According to r²SCAN molecular dynamics, the recoil ejection of S from the surface of monolayer of MoS2, with one top S in 16 missing (kick along the outward normal to the S atom, which has 3 S-Mo bonds to the surface and is outermost, 1.40 nm² cell at 0 K, one trajectory after a recoil of 6.603 eV) has a force on sulfur directed back towards the surface at 8.73 fs of 4.19 eV/Å, a force on sulfur directed back towards the surface at 19.5 fs of 3.97 eV/Å, a force on sulfur directed back towards the surface at 34.84 fs of 3.01 eV/Å, a force on sulfur directed back towards the surface at 54.41 fs of 0.60 eV/Å and a force on sulfur directed back towards the surface at 84.14 fs of 0.29 eV/Å.